First-principles data

compound & system & theory & remark & result \\
\hline
hydroxylated monoclinic HfO2(-111) with 2.3 terminal and 2.3 bridging OH per nm² & ordered monolayer of the silanetriol C18H40O3Si (O-H* + R-Si(OH)3 → O-Si(OH)2R* + H2O, R = octadecyl) & optB88-vdW on rev-vdW-DF2 geometries & this kind of calculation missed its lab check; the silanes aren't cross-linked; at one density or more, protons moved, so the layer isn't quite the equation's product; at one density or more, includes a rearrangement of the surface & packing density with the lower energy per molecule (2.29 vs. 4.58) 2.29 molecules/nm² \\
clean monoclinic ZrO2(001) & ordered monolayer of the alcohol C8H18O (R-OH → RO* + H*, R = octyl, H* on a surface anion) & r2SCAN+rVV10 on rev-vdW-DF2 geometries & this kind of calculation missed its lab check & packing density with the lower energy per molecule (2.48 vs. 3.73) 2.48 molecules/nm² \\
clean (100) facet of TiN & ordered monolayer of the alkyne C12H5F17 (R-C≡CH → RCC* + ½ H2, R = 1H,1H,2H,2H-perfluorodecyl) & rev-vdW-DF2 & this kind of calculation missed its lab check & packing density with the lowest energy per molecule among 2.8, 3.2 and 3.74 2.80 molecules/nm² \\
bare MgO(100) & ordered monolayer of the amine C12H27N (R-NH2 → RNH2*, R = dodecyl) & optB88-vdW on rev-vdW-DF2 geometries & this kind of calculation missed its lab check & packing density with the lowest energy per molecule among 3.25, 3.79 and 4.55 4.55 molecules/nm² \\
clean (110) facet of RuAl & ordered monolayer of the phosphonic acid C7H9O3P (R-PO(OH)2 → RPO3H* + ½ H2, R = benzyl) & rev-vdW-DF2 & this kind of calculation missed its lab check; r2SCAN+rVV10's magnetism here may be an artefact & packing density with the lower energy per molecule (3.19 vs. 3.99) 3.19 molecules/nm² \\
clean (110) facet of NiAl & ordered monolayer of the carboxylic acid C13H10O2 (R-COOH → RCOO* + ½ H2, R = biphenyl-4-yl) & optB88-vdW on rev-vdW-DF2 geometries & this kind of calculation missed its lab check & packing density with the lower energy per molecule (3.46 vs. 4.33) 4.33 molecules/nm² \\
clean (10-10) facet of AlN & ordered monolayer of the thiol C11H24OS (R-SH → RS* + H*, R = 11-hydroxyundecyl, H* on a surface anion) & optB88-vdW on rev-vdW-DF2 geometries & this kind of calculation missed its lab check & packing density with the lowest energy per molecule among 2.59, 3.24 and 4.32 4.32 molecules/nm² \\
bare GaN(10-10) & ordered monolayer of the carboxylic acid C7HF5O2 (R-COOH → RCOO* + H*, R = pentafluorophenyl, H* on a surface anion) & r2SCAN+rVV10 on rev-vdW-DF2 geometries & this kind of calculation missed its lab check & packing density with the lowest energy per molecule among 2.43, 3.04 and 4.06 3.04 molecules/nm² \\
adsorbate-free θ-phase TaN(0001) with Ta as the top layer & ordered monolayer of the thiol C8H18S (R-SH → RS* + ½ H2, R = octyl) & rev-vdW-DF2 & this kind of calculation missed its lab check & packing density with the lowest energy per molecule among 3.84, 4.48 and 5.38 4.48 molecules/nm² \\
bare Ta(110) & ordered monolayer of the amine C10H6F17N (R-NH2 → RNH2*, R = 1H,1H,2H,2H-perfluorodecyl) & rev-vdW-DF2 & this kind of calculation missed its lab check & packing density with the lowest energy per molecule among 2.61, 3.26 and 3.72 2.61 molecules/nm² \\
bare wurtzite ZnO(10-10) & ordered monolayer of the carboxylic acid C7H5F9O2 (R-COOH → RCOO* + H*, R = 1H,1H,2H,2H-perfluorohexyl, H* on a surface anion) & rev-vdW-DF2 & this kind of calculation missed its lab check & packing density with the lowest energy per molecule among 1.99, 2.39 and 2.98 1.99 molecules/nm² \\
bare tetragonal SrTiO3(001), TiO2-ended & ordered monolayer of the alcohol C8H18O (R-OH → RO* + H*, R = octyl, H* on a surface anion) & rev-vdW-DF2 & this kind of calculation missed its lab check & packing density with the lower energy per molecule (3.3 vs. 4.95) 3.30 molecules/nm² \\
adsorbate-free W(110) surface & ordered monolayer of the carboxylic acid C12H24O2 (R-COOH → RCOO* + ½ H2, R = undecyl) & BEEF-vdW on rev-vdW-DF2 geometries & this kind of calculation missed its lab check; at one density or more, a carboxylate has bent over, and binds through its carbon too & packing density with the lowest energy per molecule among 3.54, 4.04 and 4.72 3.54 molecules/nm² \\
bare β-Ga2O3(010) & ordered monolayer of the sulfonic acid C10H5F17O3S (R-SO3H → RSO3* + H*, R = 1H,1H,2H,2H-perfluorodecyl, H* on a surface anion) & optB88-vdW on rev-vdW-DF2 geometries & this kind of calculation missed its lab check & packing density with the lower energy per molecule (1.46 vs. 2.91) 1.46 molecules/nm² \\
uncoated rutile-phase SnO2(110) & ordered monolayer of the carboxylic acid C7H5F9O2 (R-COOH → RCOO* + H*, R = 1H,1H,2H,2H-perfluorohexyl, H* on a surface anion) & BEEF-vdW on rev-vdW-DF2 geometries & this kind of calculation missed its lab check; sensitive to the slab's thickness & packing density with the lowest energy per molecule among 1.86, 2.33 and 3.11 1.86 molecules/nm² \\
clean monoclinic WO3(001) & ordered monolayer of the phosphonic acid C7H9O3P (R-PO(OH)2 → RPO3H* + H*, R = benzyl, H* on a surface anion) & r2SCAN+rVV10 on rev-vdW-DF2 geometries & this kind of calculation missed its lab check; at one density or more, protons moved, so the layer isn't quite the equation's product & packing density with the lower energy per molecule (1.84 vs. 3.69) 3.69 molecules/nm² \\
adsorbate-free Rh(111) surface & ordered monolayer of the phosphonic acid C8H19O3P (R-PO(OH)2 → RPO3* + H2, R = octyl) & BEEF-vdW on rev-vdW-DF2 geometries & this kind of calculation missed its lab check & packing density with the lowest energy per molecule among 3.22, 4.02 and 4.6 3.22 molecules/nm² \\
bare Ag(111) & ordered monolayer of the thiol C11H24OS (R-SH → RS* + ½ H2, R = 11-hydroxyundecyl) & BEEF-vdW on rev-vdW-DF2 geometries & this kind of calculation missed its lab check; without the metal adatoms that real thiolates bind & packing density with the lowest energy per molecule among 3.97, 4.63 and 5.56 4.63 molecules/nm² \\
clean (100) facet of ZrN & ordered monolayer of the thiol C10H5F17S (R-SH → RS* + ½ H2, R = 1H,1H,2H,2H-perfluorodecyl) & rev-vdW-DF2 & this kind of calculation missed its lab check & packing density with the lowest energy per molecule among 2.73, 3.18 and 3.82 2.73 molecules/nm² \\
adsorbate-free Re(0001) surface & ordered monolayer of the carboxylic acid C13H26O2 (R-COOH → RCOO* + ½ H2, R = dodecyl) & BEEF-vdW on rev-vdW-DF2 geometries & this kind of calculation missed its lab check & packing density with the lowest energy per molecule among 3.81, 4.36 and 5.08 4.36 molecules/nm² \\
adsorbate-free Cu(100) surface & ordered monolayer of the thiol C6HF5S (R-SH → RS* + ½ H2, R = pentafluorophenyl) & r2SCAN+rVV10 on rev-vdW-DF2 geometries & this kind of calculation missed its lab check; without the metal adatoms that real thiolates bind & packing density with the lowest energy per molecule among 2.63, 3.16 and 3.94 3.94 molecules/nm² \\
clean (110) facet of RuO2 & ordered monolayer of the thiol C8H18S (R-SH → RS* + H*, R = octyl, H* on a surface anion) & rev-vdW-DF2 & this kind of calculation missed its lab check; r2SCAN+rVV10's magnetism here may be an artefact; at one density or more, a packing that reacted further is lower, so the layer may not last; at one density or more, without spin, though the layer may be magnetic & packing density with the lowest energy per molecule among 2.55, 3.4 and 5.1 2.55 molecules/nm² \\
bare Pt(111) & ordered monolayer of the carboxylic acid C12H24O3 (R-COOH → RCOO* + ½ H2, R = 11-hydroxyundecyl) & BEEF-vdW on rev-vdW-DF2 geometries & this kind of calculation missed its lab check & packing density with the lowest energy per molecule among 3.75, 4.28 and 5 3.75 molecules/nm² \\
4H-SiC(0001) surface with 1 ML OH (one per outermost Si atom) & ordered monolayer of the aminosilane C15H35NOSi (O-H* + R-SiMe2(NMe2) → O-SiMe2R* + HNMe2, R = 11-hydroxyundecyl) & BEEF-vdW on rev-vdW-DF2 geometries & this kind of calculation missed its lab check; on the hexagonally stacked one of this polytype's two terraces; at one density or more, the reference surface relaxed to a lower form & packing density with the lowest energy per molecule among 2.04, 2.44 and 3.05 2.04 molecules/nm² \\